Calculations on Co2PtCu2 (R-3m) with DFT-PBEsol yield a density of states within about 0.2 eV of the Fermi level of 0.881 states/eV per atom, a spin polarisation near the Fermi level of -64.01 % and a largest spin moment on one atom of 1.706 μB.
Calculations on Hg6Cu (R-3m) with vdW-DF3-opt1 yield a density of states within about 0.2 eV of the Fermi level of 0.293 states/eV per atom.
Calculations on Fe1 Ir1 Pt6 (I4/mmm) with WC yield a density of states within about 0.2 eV of the Fermi level of 0.893 states/eV per atom, a spin polarisation near the Fermi level of 9.68 % and a largest spin moment on one atom of 3.158 μB.
Calculations on Mo1 Ni2 Ru3 (Amm2) (+1% uniaxial strain along [100]) with DFT-r2SCAN yield a density of states within about 0.2 eV of the Fermi level of 1.011 states/eV per atom, an energy relative to the unstrained cell of 1.669 meV/atom and a uniaxial stress, positive in tension of 4.158 GPa.
With TM, we obtain for Al3 Co4 Ni1 (P4mm) (+1.12% shear strain between [001] and [100]) a density of states within about 0.2 eV of the Fermi level of 0.403 states/eV per atom, a spin polarisation near the Fermi level of 0.52 % and a largest spin moment on one atom of 1.831 μB.
With DFT-r2SCAN, we obtain for Ag5 Pd4 (Immm) a density of states within about 0.2 eV of the Fermi level of 0.369 states/eV per atom.
With DFT-r2SCAN, we obtain for Cu2 Hf3 Si4 (C2/m) a density of states within about 0.2 eV of the Fermi level of 0.219 states/eV per atom.
Calculations on V6PdPt (Pm-3) with DFT (LDA) yield a density of states within about 0.2 eV of the Fermi level of 1.518 states/eV per atom.